Calculated properties

formula & space group & system & method & lowest q = 0 optical phonon frequency ν$_{opt}$ (minus sign if imaginary) [cm^-1] \\
\hline
CdZn$_3$O$_4$ & P3m1, No. 156 & - & PBEsol & 44.82 \\
In$_2$CS & P3m1, No. 156 & - & PET-OMAD-S (machine-learned potential) & 66.87 \\
HfZrO$_4$ & P$\bar{4}$m2, No. 115 & +3.6% (001) biaxial strain, out-of-plane dimension fixed & PBE & -83.18 \\
NaNbSe$_2$ & P6$_3$/mmc, No. 194 & (0001) plane strained biaxially by +2.4% & MACE-MPA-0 (machine-learned potential) & 31.53 \\